First-principles data

[optB88-vdW//r2SCAN+rVV10] Cu2O(100) with a bridging OH density of 5.6 nm⁻², as a model of the native oxide on Cu, reaction Ru(EtCp)(NC4H4) → C11H12NRu* + H* (by C-H scission; Ru(EtCp)(NC4H4) = (ethylcyclopentadienyl)(pyrrolyl)ruthenium), 1.43 nm² supercell (remark: not checked against measurements): reaction energy (from the separated reactants to the adsorbed products) = -0.49 eV
[RPBE//rev-vdW-DF2] Mo(NH)(OH)* → Mo(H2O)N* on the Mo/N-terminated β-Mo2N(001) surface (remark: this method puts whole depositions too far uphill): reaction energy (each species adsorbed separately) = 1.38 eV
[r2SCAN+rVV10//rev-vdW-DF2] dissociation of adsorbed SiClF3 into SiF3* and Cl* on Si-terminated CoSi2(111) (remark: not checked against measurements): reaction energy (each species adsorbed separately) = -0.97 eV
[r2SCAN+rVV10] Mo (110), bare, reaction MoO2Cl2 → MoOCl2* + O* at a full inhibitor layer of 1-hexyne (bound by BuCCH → C6H9* + ½ H2; 5.9 per nm²), less one molecule per cell,, 1.54 nm² supercell (remark: not checked against measurements; other bonds change too): reaction energy (from the separated reactants to the adsorbed products) = -3.89 eV
[optB88-vdW//rev-vdW-DF2] the reaction NH2NH* → NHNH* + H* on Ru(10-11) (remark: not checked against measurements): reaction energy (each species adsorbed separately) = -0.64 eV
[optB88-vdW//rev-vdW-DF2] step NbCl5* + H* → NbCl4* + HCl* on NbSi2(10-12) with Si termination (remark: this method puts whole depositions too far uphill): reaction energy (each species adsorbed separately) = 1.02 eV
[optB88-vdW//r2SCAN+rVV10] Cl-terminated Si(100)-(2×1), one Cl per surface dimer atom, reaction PCl3 → PCl2* + Cl* (opening one of the surface's Si-Si bonds), 1.18 nm² supercell (remark: not checked against measurements): reaction energy (from the separated reactants to the adsorbed products) = 0.96 eV
[rev-vdW-DF2//r2SCAN+rVV10] amorphous TiO2 with 4.1 OH/nm², reaction O-H* + HfCp2Cl2 → O-Hf(C5H5)Cl2* + CpH (with further changes of bonds; HfCp2Cl2 = dichlorobis(cyclopentadienyl)hafnium), 1.46 nm² supercell (remark: not checked against measurements; one patch of a glass that a learned potential made; other bonds change too): reaction energy (from the separated reactants to the separated products) = -0.75 eV, desorption energy of the gaseous product = 0.06 eV